Computed values

NbW4CN4 (P3m1), As substituting for N (site 2 of 4), 1 in 16 by optPBE-vdW → mean density of states in a window of roughly ±0.4 eV centred on E_F 0.306 states/eV per atom
Fe₂AlB₂ MAB phase, manganese on the iron site (Mn_Fe), substitution level 1/10 by GGA-PBEsol → mean density of states in a window of roughly ±0.4 eV centred on E_F 0.504 states/eV per atom, spin polarization P close to the Fermi level -0.08 %, net spin magnetisation per cell 11.16 μ_B, largest local spin magnetic moment μ_spin 1.216 μ_B
Nb₂CP MAX phase by GGA-PBEsol → mean density of states in a window of roughly ±0.4 eV centred on E_F 0.342 states/eV per atom
V₁₂CoPd₃ (Fm3̄) by mBEEF → mean density of states in a window of roughly ±0.4 eV centred on E_F 1.198 states/eV per atom
ScNi₂Au (P4/mmm), neutral scandium vacancy (V_Sc), 32-site supercell by GGA-PBEsol → mean density of states in a window of roughly ±0.4 eV centred on E_F 0.717 states/eV per atom
SrLaGa₂ (P1̄) by vdW-DF-cx → mean density of states in a window of roughly ±0.4 eV centred on E_F 0.864 states/eV per atom
IrRhZnAl (P-43m) by r²SCAN+SOC → mean density of states in a window of roughly ±0.4 eV centred on E_F 0.280 states/eV per atom
LaAg₆Al₆ (C2/m), neutral silver vacancy (V_Ag) (site 1 of 3), 26-site supercell by r2SCAN meta-GGA → mean density of states in a window of roughly ±0.4 eV centred on E_F 0.300 states/eV per atom
LaPd₉In₂ (P4/mmm), gallium on the indium site (Ga_In), substitution level 1/4 by HSE06 hybrid DFT → mean density of states in a window of roughly ±0.4 eV centred on E_F 0.397 states/eV per atom
alpha-FeSi₂, rhenium on the iron site (Re_Fe), substitution level 1/8 by r2SCAN meta-GGA → mean density of states in a window of roughly ±0.4 eV centred on E_F 0.282 states/eV per atom
La₅P₄Sb (C2/m) by r2SCAN meta-GGA → mean density of states in a window of roughly ±0.4 eV centred on E_F 0.152 states/eV per atom
Co2HfSi2 (I4/mmm), Na substituting for Hf, 1 in 5 by HSE06 hybrid DFT → mean density of states in a window of roughly ±0.4 eV centred on E_F 0.268 states/eV per atom
Zr₃TiAs₄ (P3m1), neutral zirconium vacancy (V_Zr) (site 3 of 3), 32-site supercell by HSE06 hybrid DFT → mean density of states in a window of roughly ±0.4 eV centred on E_F 0.354 states/eV per atom
Au6Cu7 (R-3m), Li substituting for Au (16-fold site), 1 in 24 by r2SCAN meta-GGA → mean density of states in a window of roughly ±0.4 eV centred on E_F 0.290 states/eV per atom
PtIn₆ (P4/mmm), cobalt on the platinum site (Co_Pt), substitution level 1/4 by DFT-LDA → mean density of states in a window of roughly ±0.4 eV centred on E_F 0.492 states/eV per atom
Pu₂Pt (Pnma) by optPBE-vdW → mean density of states in a window of roughly ±0.4 eV centred on E_F 3.390 states/eV per atom, spin polarization P close to the Fermi level 80.24 %, largest local spin magnetic moment μ_spin 5.451 μ_B
CrRhNi₂ (P4/mmm), iron on the chromium site (Fe_Cr), substitution level 1/8 by r2SCAN meta-GGA (remark: doubtful: the cells may be in different spin or electronic states, so their differences needn't come from the stated change) → mean density of states in a window of roughly ±0.4 eV centred on E_F 1.119 states/eV per atom, spin polarization P close to the Fermi level 27.64 %, net spin magnetisation per cell 23.91 μ_B, largest local spin magnetic moment μ_spin 3.304 μ_B
CrIr5 (Amm2) by mBEEF → mean density of states in a window of roughly ±0.4 eV centred on E_F 0.897 states/eV per atom
TaMoIr₂Co₄ (Amm2) by optB88-vdW → mean density of states in a window of roughly ±0.4 eV centred on E_F 0.876 states/eV per atom, spin polarization P close to the Fermi level -1.22 %, largest local spin magnetic moment μ_spin 0.291 μ_B
Ni₆BSi₂ (P31m), neutral nickel vacancy (V_Ni) (13-fold site), 27-site supercell by HSE12 → mean density of states in a window of roughly ±0.4 eV centred on E_F 0.250 states/eV per atom
Sn4GeSe10 (P-3m1), neutral Se vacancy (site 5 of 5), 45-atom cell by rVV10 → mean density of states in a window of roughly ±0.4 eV centred on E_F 0.284 states/eV per atom
GaSn₁₅Si₁₂Ge₂₀ (P1) by SOGGA → mean density of states in a window of roughly ±0.4 eV centred on E_F 0.117 states/eV per atom
RuRh5Ni2 (I4/mmm) by r2SCAN meta-GGA → mean density of states in a window of roughly ±0.4 eV centred on E_F 1.022 states/eV per atom, spin polarization P close to the Fermi level -15.82 %, largest local spin magnetic moment μ_spin 1.248 μ_B
Ta2W2S7Te (P1), neutral W vacancy (5-fold site), 24-atom cell by HSE06+D3(BJ) → mean density of states in a window of roughly ±0.4 eV centred on E_F 0.241 states/eV per atom
HfTe₂ (P6₃mc) by DFT-LDA (remark: doubtful) → mean density of states in a window of roughly ±0.4 eV centred on E_F 0.242 states/eV per atom
NbMoSe₄ (Cm) by HSE06+D3(BJ) → mean density of states in a window of roughly ±0.4 eV centred on E_F 0.309 states/eV per atom
Nb₆MnAl (Pm3̄), neutral aluminum-on-niobium antisite defect (Al_Nb), 32-site supercell by GGA-PBEsol → mean density of states in a window of roughly ±0.4 eV centred on E_F 0.831 states/eV per atom, spin polarization P close to the Fermi level -1.62 %, net spin magnetisation per cell 0.208 μ_B
MoReSn₂S₈ (P6̄m2), bismuth on the molybdenum site (Bi_Mo), substitution level 1/4 by DFT-LDA (remark: doubtful: the cells may differ in a second way, such as a distortion that only some of them made, so their differences needn't come from the stated change) → mean density of states in a window of roughly ±0.4 eV centred on E_F 0.257 states/eV per atom
Au₅AgGa (P4/mmm), neutral silver vacancy (V_Ag), 28-site supercell by HSE06 hybrid DFT → mean density of states in a window of roughly ±0.4 eV centred on E_F 0.265 states/eV per atom
Mg₄Au₂Sn (R3̄m), neutral magnesium-on-gold antisite defect (Mg_Au), 28-site supercell by optB88-vdW → mean density of states in a window of roughly ±0.4 eV centred on E_F 0.321 states/eV per atom
Ag9Al2Sn (P4/mmm), neutral Sn-on-Al antisite, 24-atom cell by HSE06 hybrid DFT → mean density of states in a window of roughly ±0.4 eV centred on E_F 0.242 states/eV per atom
Bi3Te4, sheet by r2SCAN meta-GGA (remark: doubtful) → mean density of states in a window of roughly ±0.4 eV centred on E_F 0.422 states/eV per atom